Ag6AsNO8 (P23)
functional: SevenNet-0 (machine-learned potential)
energy of formation: -0.32 eV per atom

tetragonal Ga8P5N3 (I-4m2)
functional: PBEsol+D3(BJ)
remark: doubtful: it includes the strain energy of another functional's geometry
energy of formation: -0.31 eV per atom

Heusler ZrCu2Al (Fm-3m)
functional: PBEsol
energy of formation: -0.38 eV per atom

orthorhombic Sc3S2N (Immm)
functional: PBE
energy of formation: -1.81 eV per atom

HfZrTiN3 (P3m1)
functional: PET-MAD-S 1.6 (machine-learned potential)
energy of formation: -1.94 eV per atom

trigonal CsKBr2 (P-3m1)
functional: PBE+D3(BJ)
remark: doubtful: it includes the strain energy of another functional's geometry
energy of formation: -1.94 eV per atom

FeCoTe2 (P-4m2)
functional: rev-vdW-DF2
energy of formation: -0.05 eV per atom

orthorhombic Sn4SiGe3O16 (Pmm2)
functional: PBE
energy of formation: -1.68 eV per atom

AlB5O (C2/m)
functional: r²SCAN
energy of formation: -0.57 eV per atom

orthorhombic Fe2NiB3 (Cmcm)
functional: PET-OMat-S (machine-learned potential)
energy of formation: -0.33 eV per atom

orthorhombic Al4As3Sb (Amm2)
functional: SCAN
energy of formation: -0.47 eV per atom

Na2LiGaAs2 (Cmce)
functional: LDA
remark: doubtful: it includes the strain energy of another functional's geometry
energy of formation: -0.59 eV per atom

monoclinic CuGaSTe (Pm)
functional: PET-OMat-S (machine-learned potential)
remark: doubtful: it includes the strain energy of another functional's geometry
energy of formation: -0.16 eV per atom

orthorhombic BaSrF2Cl2 (Imma)
functional: PBE
energy of formation: -3.27 eV per atom

monoclinic Bi2InSbTe6 (Pm)
functional: LDA
remark: doubtful: it includes the strain energy of another functional's geometry
energy of formation: -0.18 eV per atom

Sb2S3 (antimony trisulfide), freestanding sheet
functional: PBE
remark: doubtful: it includes the strain energy of another functional's geometry
energy of formation: -0.21 eV per atom

orthorhombic Ca2Mg2HfScGe4 (Amm2)
functional: PET-OMat-S (machine-learned potential)
energy of formation: -0.53 eV per atom

Si2GeSn (Cm)
functional: LAK
remark: doubtful: it includes the strain energy of another functional's geometry
energy of formation: 0.16 eV per atom

monoclinic SnSiS2Se2 (C2)
functional: PBEsol
energy of formation: -0.43 eV per atom

trigonal TiTaNbC3 (P3m1)
functional: PET-MAD-S 1.6 (machine-learned potential)
energy of formation: -0.86 eV per atom

rhombohedral Pb5S3Se2 (R-3m)
functional: PBE
remark: doubtful: it includes the strain energy of another functional's geometry
energy of formation: -0.56 eV per atom

tetragonal LiBS2 (lithium metathioborate) (I-42d)
functional: PBE
energy of formation: -0.81 eV per atom

As4SeS5, freestanding sheet
functional: WC
remark: doubtful: it includes the strain energy of another functional's geometry
energy of formation: -0.08 eV per atom

MgInAl2Si2 (Pmn21)
functional: PET-MAD-S 1.6 (machine-learned potential)
energy of formation: 0.07 eV per atom